{"compound": "MgBeSi2P4", "space_group": "I-4", "method": "DFT (r2SCAN)", "compression modulus [GPa]": 89}
{"compound": "HfTi2Al2", "space_group": "P4/mbm", "system": "(100) facet, 11.1-Å-thick slab", "method": "optB88-vdW", "work function φ [eV]": 4.1}
{"compound": "In2PSb", "space_group": "I-42d", "method": "PET-OMat-S (machine-learned potential)", "ΔHf [eV per atom]": -0.1}
{"compound": "Ba3FeTaNbO9", "space_group": "P3m1", "method": "DFT (PBEsol)", "ρ [g/cm^3]": 7.323, "avg. NN distance rNN [Å]": 2.157, "unit cell dimension a [Å]": 5.737, "cell parameter along the c axis [Å]": 7.046, "mean Ta–neighbor distance (6 nearest neighbors) [Å]": 2.000, "mean Nb–neighbor distance (6 nearest neighbors) [Å]": 2.008}
{"compound": "W2MoSiC4", "space_group": "P3m1", "system": "Va_C× (next to 1 Mo and 3 Si), 32-atom supercell, referenced to the pure elements", "method": "hybrid DFT (HSE06)", "remark": "doubtful: it includes the strain energy of another functional's geometry", "formation energy [eV]": 1.9}
{"compound": "RuRh2Co", "space_group": "P4/mmm", "system": "(110) facet, 5.6-Å-thick slab", "method": "DFT-LDA", "net magnetic moment μ [μ_B/atom]": 0.3}
{"compound": "YPdAu4", "space_group": "R3m", "method": "HSEsol", "density of electronic states g(E) within roughly 0.4 eV on either side of the Fermi level [states/eV per atom]": 0.365}
{"compound": "Na6CdGe2", "space_group": "C2/m", "system": "(010) facet, 10.4-Å-thick slab", "method": "MGGAC", "electron affinity [eV]": 3.1}
{"compound": "La3Pt8Zn", "space_group": "Cm", "method": "DFT (r2SCAN)", "density of electronic states g(E) within roughly 0.4 eV on either side of the Fermi level [states/eV per atom]": 0.445}
{"compound": "Mg3Hf2TiPd6", "space_group": "Cmmm", "method": "DFT (r2SCAN)", "ΔHf [eV per atom]": -0.7}
{"compound": "Mn3Sn", "space_group": "P6_3/mmc", "system": "(0001) facet, 4.2-Å-thick slab", "method": "DFT (PBEsol)", "remark": "doubtful", "density of electronic states g(E) within roughly 0.2 eV on either side of the Fermi level [states/eV per atom]": 1.353, "spin polarization P close to the Fermi level [%]": -2.52}
{"compound": "W6Mo", "space_group": "C2/m", "system": "(100) facet, 9.0-Å-thick slab", "method": "DFT (PBEsol)", "work function φ [eV]": 4.3}
{"compound": "c-boron nitride", "system": "Sn_B, substituted fraction x = 1/27", "method": "DFT (r2SCAN)", "ΔE_sub [eV]": 13.6}
{"compound": "CoIn5", "space_group": "I4/mcm", "system": "(100) surface, 6.9 Å film", "method": "hybrid DFT (HSE06)", "theoretical bandgap energy [eV]": 0.0}
{"compound": "Sc6Ir5Pt", "space_group": "Cmmm", "system": "Va_Ir× (site 2 of 3), 36-atom supercell, referenced to the pure elements", "method": "r²SCAN+SOC", "remark": "doubtful: it includes the strain energy of another functional's geometry", "formation energy [eV]": 2.0}
{"compound": "Ti4CrAlC2", "space_group": "P-6m2", "method": "MACE-MPA-0 (machine-learned potential)", "single-crystal elastic constant C44 [GPa]": 55.18, "Voigt-Reuss-Hill Poisson ratio ν_VRH": 0.294, "longitudinal acoustic velocity (polycrystalline average) [km/s]": 7.191, "polycrystalline shear wave velocity [km/s]": 3.884, "Debye temperature derived from elastic moduli [K]": 539.6}
{"compound": "Mo5Pt4", "space_group": "I4/mmm", "system": "Va_Pt×, Mo-rich limit, 27-atom supercell", "method": "DFT-LDA", "remark": "doubtful: it includes the strain energy of another functional's geometry", "formation energy [eV]": 3.1}
{"compound": "Ta6Al7", "system": "(10-11)-cut slab, thickness ≈ 13 Å, Ga substituted for the outermost Al", "method": "DFT (PBEsol)", "avg. NN distance rNN [Å]": 2.628, "vertical distance between the top and bottom atoms [Å]": 12.72, "nearest-neighbour distance from a substitution site to the rest of the slab [Å]": 2.686}
{"compound": "Cs2GeBr6", "space_group": "Fm-3m", "system": "(110) surface, 11.3 Å film", "method": "DFT (r2SCAN)", "ionisation energy [eV]": 6.6}
{"compound": "V3C2", "space_group": "R-3c", "system": "Va_C×, V-rich limit, 40-atom supercell", "method": "DFT (PBEsol)", "formation energy [eV]": 0.0}
{"compound": "Ba3W2O9", "space_group": "R-3c", "system": "Sc substituting for Ba, 1 in 6", "method": "DFT (r2SCAN)", "ΔE_sub [eV]": 2.6}
{"compound": "ZrTi2N3", "space_group": "P-3m1", "method": "AM05", "density of electronic states g(E) within roughly 0.4 eV on either side of the Fermi level [states/eV per atom]": 0.379}
{"compound": "Zr3PdAu2Zn3", "space_group": "P-62m", "system": "Va_Zr×, calculated in a cell of 27 atoms", "method": "DFT (PBEsol)", "average outward movement of the atoms coordinating the defect site [Å]": -0.043, "largest displacement of a host atom [Å]": 0.081}
{"compound": "Cd2GeAs4", "space_group": "Pnma", "system": "Ga substituting for Ge, 1 in 4", "method": "DFT (r2SCAN)", "unit cell dimension a [Å]": 7.238, "lattice parameter b [Å]": 7.497, "cell parameter along the c axis [Å]": 12.76, "average of the 4 shortest interatomic distances from the doping site [Å]": 2.459, "per-atom volume change ΔV/V0 [%]": -0.308}